At the r2SCAN+DMFT at 600 K with a fixed double counting, paramagnetic, with an assumed rate for phonons level, Mg2Fe3Si3N8 (P-4) (double counting: fixed, bands: r2scan, kelvin: 600) (remark: sensitive to the assumed scattering) shows a thermopower S (DMFT, PM phase, 600 K) of 32 uV/K.

According to r2SCAN+DMFT at 600 K with J = 1.2 eV and a fixed double counting, paramagnetic, with an assumed rate for phonons, Mn3SbN (P-4m2) (j: 1.2, double counting: fixed, bands: r2scan, kelvin: 600) (remark: sensitive to the assumed scattering) has a thermopower S (DMFT, PM phase, 600 K) of 9 uV/K.

At the r2SCAN+DMFT at 600 K with a fixed double counting, paramagnetic, with an assumed rate for phonons level, Co2MnSn (Fm-3m) (double counting: fixed, bands: r2scan, kelvin: 600) (remark: sensitive to the assumed scattering) shows a thermopower S (DMFT, PM phase, 600 K) of -33 uV/K.

At the r2SCAN+DMFT at 600 K with a fixed double counting, paramagnetic, with an assumed rate for phonons level, Mg2Fe3GeSi2N8 (P-4) (double counting: fixed, bands: r2scan, kelvin: 600) (remark: sensitive to the assumed scattering) shows a thermopower S (DMFT, PM phase, 600 K) of 19 uV/K.